{"formula": "clean Si-Co-Si trilayer-terminated CoSi2(111) with adsorbed SiH2I2", "case": "coverage 0.91 per nm², reacted: split into SiH2 (on Co and Si) and 2 × I (on Co and Si), 2 I-Si bonds opened", "xc": "rev-vdW-DF2", "remark": "not checked against measurements; other products may be lower", "reactive chemisorption energy, gas-phase reference (negative = exothermic) [eV]": -2.42}
{"formula": "XeF2 adsorbed on amorphous Al2O3 with 7.2 OH per nm²", "case": "coverage 0.90 per nm², reacted: split into Xe (unbound) and 2 × F (on Al), 2 Xe-F bonds opened", "xc": "r2SCAN+rVV10", "remark": "not checked against measurements; one small patch, and a learned potential made the glass; the surface is metastable, as it has a lower form; other products may be lower", "reactive chemisorption energy, gas-phase reference (negative = exothermic) [eV]": -1.98}
{"formula": "clean monoclinic HfO2(-111) substrate after H2S adsorption", "case": "coverage 0.76 per nm², reacted: split into SH (on Hf) and H (on O), 1 S-H bond opened", "xc": "r2SCAN+rVV10", "remark": "not checked against measurements; other products may be lower", "reactive chemisorption energy, gas-phase reference (negative = exothermic) [eV]": -1.61}
{"formula": "WCl6 adsorbed on bare W(110)", "case": "coverage 0.88 per nm², reacted: split into WCl4 (on W) and 2 × Cl (on W), 2 W-Cl bonds opened", "xc": "rev-vdW-DF2", "remark": "the same calculation in r2SCAN+rVV10 missed its lab check", "reactive chemisorption energy, gas-phase reference (negative = exothermic) [eV]": -7.97}
{"formula": "2,2,6,6-tetramethyl-3,5-heptanedione (enol) adsorbed on amorphous SiO2 with 2.1 OSiMe3 and 2.1 OH per nm²", "case": "coverage 0.69 per nm², reacted: C12H23O2 (with CH3 from the surface, on Si)", "xc": "ωB97M-V//r2SCAN+rVV10", "remark": "not checked against measurements; one small patch, and a learned potential made the glass; the surface is metastable, as it has a lower form; other products may be lower", "reactive chemisorption energy, gas-phase reference (negative = exothermic) [eV]": -1.41}
{"formula": "Si(OEt)4 adsorbed on bare rutile TiO2(110)", "case": "coverage 0.87 per nm², reacted: split into SiC6H15O3 (on O and Ti) and C2H5O (on Ti), 1 Si-O bond opened", "xc": "ωB97M-V//r2SCAN+rVV10", "remark": "not checked against measurements; depends on the slab's thickness; other products may be lower", "reactive chemisorption energy, gas-phase reference (negative = exothermic) [eV]": -3.02}
{"formula": "B2H6 adsorbed on the clean Ni(111) surface", "case": "coverage 1.20 per nm², reacted: split into B2H5 (on Ni) and H (on Ni), 2 B-H bonds opened", "xc": "rev-vdW-DF2", "remark": "the same calculation in r2SCAN+rVV10 missed its lab check; other products may be lower", "reactive chemisorption energy, gas-phase reference (negative = exothermic) [eV]": -2.30}
{"formula": "SiMe3Cl adsorbed on bare β-Ga2O3(010)", "case": "coverage 0.73 per nm², reacted: split into SiC3H9 (on O) and Cl (on Ga), 1 Si-Cl bond opened", "xc": "r2SCAN+rVV10", "remark": "not checked against measurements; the surface is metastable, as it has a lower form; other products may be lower", "reactive chemisorption energy, gas-phase reference (negative = exothermic) [eV]": -2.89}
{"formula": "Cl2 on a Si(100)-(2×1) slab whose dimer atoms each carry one Cl", "case": "coverage 0.85 per nm², reacted: split into 2 × Cl (on Si), 1 Cl-Cl bond opened", "xc": "ωB97M-V//r2SCAN+rVV10", "remark": "not checked against measurements; other products may be lower", "reactive chemisorption energy, gas-phase reference (negative = exothermic) [eV]": -1.76}
{"formula": "MoO2Cl2 adsorbed on bare rutile SnO2(110)", "case": "coverage 0.78 per nm², reacted: split into MoO2Cl (on O and Sn) and Cl (on Sn), 1 Mo-Cl bond opened", "xc": "r2SCAN+rVV10", "remark": "not checked against measurements; depends on the slab's thickness; other products may be lower", "reactive chemisorption energy, gas-phase reference (negative = exothermic) [eV]": -3.40}
{"formula": "N2O/θ-TaN(0001), bare Ta termination", "case": "coverage 1.12 per nm², reacted: split into N2 (on Ta) and O (on Ta), 1 N-O bond opened", "xc": "r2SCAN+rVV10", "remark": "this method missed its lab check; the surface is metastable, as it has a lower form; other products may be lower", "reactive chemisorption energy, gas-phase reference (negative = exothermic) [eV]": -9.17}
{"formula": "CF2 adsorbed on GaN(0001), with OH on three in four of the top Ga atoms and H2O on the rest", "case": "coverage 0.95 per nm², reacted: CHF2 (with H from the surface, on O)", "xc": "ωB97M-V//r2SCAN+rVV10", "remark": "not checked against measurements; the slab has an unscreened polarization field; the surface is metastable, as it has a lower form; other products may be lower", "reactive chemisorption energy, gas-phase reference (negative = exothermic) [eV]": -2.82}
{"formula": "C2H4 adsorbed on the clean Ta(110) surface", "case": "coverage 0.81 per nm², reacted: split into C2H2 (on Ta) and 2 × H (on Ta), 2 C-H bonds opened", "xc": "rev-vdW-DF2", "remark": "the same calculation in r2SCAN+rVV10 missed its lab check; other products may be lower", "reactive chemisorption energy, gas-phase reference (negative = exothermic) [eV]": -3.95}
{"formula": "Ta(NMe2)5 adsorbed on bare amorphous InGaZnO4", "case": "coverage 0.86 per nm², reacted: split into TaC8H24N4 (on Ga and O) and C2H6N (on Ga), 1 Ta-N bond opened", "xc": "RPBE-D3//r2SCAN+rVV10", "remark": "not checked against measurements; one small patch, and a learned potential made the glass; other products may be lower", "reactive chemisorption energy, gas-phase reference (negative = exothermic) [eV]": -3.10}
{"formula": "GeCl4 adsorbed on bare Mo(110)", "case": "coverage 0.89 per nm², reacted: split into Ge (on Mo) and 4 × Cl (on Mo), 4 Ge-Cl bonds opened", "xc": "vdW-DF2", "remark": "the same calculation in r2SCAN+rVV10 missed its lab check", "reactive chemisorption energy, gas-phase reference (negative = exothermic) [eV]": -7.07}
{"formula": "GaCl3/RuAl(110) adsorption system with a bare substrate", "case": "coverage 1.00 per nm², reacted: split into GaCl (on Ru) and 2 × Cl (on Al and Ru), 2 Ga-Cl bonds opened", "xc": "rev-vdW-DF2", "remark": "the same calculation in r2SCAN+rVV10 missed its lab check; counts from the monomer, though the vapour can be largely dimers", "reactive chemisorption energy, gas-phase reference (negative = exothermic) [eV]": -3.64}
{"formula": "atomic F adsorbed on Ge(110), with one H on each top Ge atom", "case": "coverage 0.74 per nm², reacted: HF (with H from the surface, unbound)", "xc": "ωB97M-V//r2SCAN+rVV10", "remark": "not checked against measurements; other products may be lower", "reactive chemisorption energy, gas-phase reference (negative = exothermic) [eV]": -2.83}
{"formula": "W(CO)6 adsorbed on bare Rh(111)", "case": "coverage 1.01 per nm², reacted: split into WC4O4 (on Rh) and 2 × CO (on Rh), 2 W-C bonds opened", "xc": "vdW-DF2", "remark": "the same calculation in r2SCAN+rVV10 missed its lab check; other products may be lower", "reactive chemisorption energy, gas-phase reference (negative = exothermic) [eV]": -2.01}
{"formula": "MeSO3H adsorbed on hydroxylated monoclinic ZrO2(-111), with 4.5 bridging OH per nm²", "case": "coverage 0.75 per nm², reacted: split into CH3SO3 (on Zr) and H (on O), 1 O-H bond opened", "xc": "RPBE-D3//r2SCAN+rVV10", "remark": "not checked against measurements; other products may be lower", "reactive chemisorption energy, gas-phase reference (negative = exothermic) [eV]": -2.29}
{"formula": "CF on (2×1) Si0.5Ge0.5(100) with the dimer dangling bonds saturated by hydrogen, one H per dimer atom", "case": "coverage 0.82 per nm², reacted: CHF (with H from the surface, on Ge and Si)", "xc": "r2SCAN+rVV10", "remark": "not checked against measurements; one random arrangement of the alloy", "reactive chemisorption energy, gas-phase reference (negative = exothermic) [eV]": -3.89}
{"formula": "InMe3 adsorbed on bare wurtzite ZnO(10-10)", "case": "coverage 0.75 per nm², reacted: split into InC2H6 (on O) and CH3 (on Zn), 1 In-C bond opened", "xc": "ωB97M-V//r2SCAN+rVV10", "remark": "not checked against measurements; other products may be lower", "reactive chemisorption energy, gas-phase reference (negative = exothermic) [eV]": -1.99}
{"formula": "HfI4 on clean α-MoO3(010)", "case": "coverage 0.77 per nm², reacted: its Hf on 2 O, 1 of its I on 1 O, rearranged, and in the adsorbate 1 I-I bond formed", "xc": "RPBE-D3//r2SCAN+rVV10", "remark": "not checked against measurements; electrons probably enter the slab's conduction band, so it's sensitive to the cell and method; other products may be lower", "reactive chemisorption energy, gas-phase reference (negative = exothermic) [eV]": -0.20}
{"formula": "TiCl4 on the bare (110) surface of rutile GeO2", "case": "coverage 0.93 per nm², reacted: split into TiCl3 (on Ge and O) and Cl (on Ge), 1 Ti-Cl bond opened", "xc": "HSE06-D3//r2SCAN+rVV10", "remark": "not checked against measurements; depends on the slab's thickness; other products may be lower", "reactive chemisorption energy, gas-phase reference (negative = exothermic) [eV]": -2.23}
{"formula": "PH3 adsorbed on the clean Ti(0001) surface", "case": "coverage 0.84 per nm², reacted: split into P (on Ti) and 3 × H (on Ti), 3 P-H bonds opened", "xc": "rev-vdW-DF2", "remark": "the same calculation in r2SCAN+rVV10 missed its lab check; the program warned about an electronic state", "reactive chemisorption energy, gas-phase reference (negative = exothermic) [eV]": -5.71}